r²SCAN gives LuN2Zr (R-3m) (face: (0 0 1), rich: N) a surface energy of the lowest termination of (001) at the N-rich limit of 1.65 J/m². r²SCAN gives α-GaLiO2 a binding energy of a hydrogen-like donor of 34.8 meV, an orbital radius of a hydrogen-like donor of 13.4 Å and a static permittivity that screens a point charge of 15.3. the study of doping limits (r2SCAN, against HSE06's band edges) predicts that O5SiSn3 (P2_1) has a n-type doping limit below the conduction-band bottom of 1.04 eV and a p-type doping limit above the valence-band top of 0.54 eV. HSE gives Cd2CuGaSe4 (I-42m) a calculated least direct gap of 1.32 eV. HSE gives Ca2MgO8P2 (P2_1/c) a calculated band gap of 7.16 eV. r²SCAN gives CuScSe3Sr (Cmcm) a formation energy of -1.69 eV per atom. r²SCAN gives the (0001) surface of Ti3C2Sb (P63/mmc) a work function of 5.22 eV. r2SCAN+rVV10 gives Ba2IrSr (Immm) a formation energy of -0.17 eV per atom. r²SCAN predicts that the (11-20) surface of Mg5NbRh6 (P-3m1) has a surface energy of 1.80 J/m². r²SCAN predicts that MnSi16Zr15 (C2) has a formation energy of -0.91 eV per atom. r²SCAN gives Fe6Al2B (P-62m) a formation energy of -0.17 eV per atom. HSE gives O7Si2SrZr (P2_1/c) a calculated band gap of 6.73 eV. r2SCAN+U gives Zn2Mn3O8 (P4332) a largest atomic moment of 2.55 μB, a magnetisation of 0.77 T and a lead of parallel spins over the best other order of 1.9 meV per magnetic atom. r²SCAN gives Ge2Mg6Si (Immm) a volume of 21.3 Å³ per atom. r²SCAN predicts that N5NbTi4 (I4/m) has a volume of 9.8 Å³ per atom. r²SCAN predicts that an Au6Cu5(100) slab (Immm) has a work function of 4.87 eV. r²SCAN predicts that As7Au8BiO32 (C2) has a density of 6.17 g/cm³, an energy above competing phases of 52 meV/atom and a cohesive energy of 3.63 eV/atom. r²SCAN gives SrY2Se4 (Pnma) a bulk modulus of 55 GPa. r2SCAN+rVV10 predicts that a N3VZn2(100) slab (Cmc2_1) has an ionization potential of 5.47 eV. r²SCAN gives a NiSi24Ta11(110) slab (C2) (ISPIN = 1) a surface energy of 1.97 J/m². r2SCAN+U predicts that pseudobrookite-type CoO5Ti2 has a bulk modulus of 188 GPa. r²SCAN gives Ge4Ta3Zr2 (Pnma) a net magnetic moment of 0.00 μB per atom. HSE predicts that ordered Mg0.25Cd0.75Te (Amm2) has a calculated least direct gap of 1.91 eV. HSE gives BaFMgP (P4/nmm) a calculated least direct gap of 2.46 eV. r²SCAN predicts that a F interstitial (F_{i}) in C3N2Zr5 (R-3m) has a binding energy of one added F atom of 0.80 eV, a volume that one added F atom takes up of 11.1 Å³ and a change of the cell's net moment with one F atom added of 0.00 μB. the study of doping limits (r2SCAN, against HSE06's band edges) predicts that ordered ZnSe0.8S0.2 (R3m) has a n-type doping limit below the conduction-band bottom of -0.10 eV and a p-type doping limit above the valence-band top of -0.49 eV. r2SCAN+rVV10 gives a NaCl-type AsSc(100) slab a work function of 4.39 eV. PBEsol, harmonic predicts that CeCoAl4 (Pmma) has a lowest optical phonon at Γ (negative if imaginary) by PBEsol of 99 cm⁻¹, a highest phonon at Γ without the LO shift by PBEsol of 434 cm⁻¹, a lowest phonon among the waves that double the cell (negative if imaginary) by PBEsol of 66 cm⁻¹, a most imaginary phonon (negative, or 0 if there is none) by PBEsol of 0 cm⁻¹, a top of the phonon spectrum by PBEsol of 445 cm⁻¹ and a mean phonon frequency by PBEsol of 226 cm⁻¹. r²SCAN gives Rh3W (P6_3/mmc) a bulk modulus of 313 GPa. r²SCAN gives Hf4O32OsSr23 (Cmmm) a density of 5.52 g/cm³ and a cohesive energy of 5.78 eV/atom. r2SCAN+rVV10 predicts that a beta-K2SO4-type O4SeTl2(102) slab has a surface energy of 0.29 J/m². r²SCAN gives SrCo2Ge2 (I4/mmm) a largest atomic moment of 1.34 μB, a magnetisation of 0.00 T, a size of the spin polarisation at Fermi level of 0.00 % and a lead of parallel spins over the best other order of -31 meV per magnetic atom.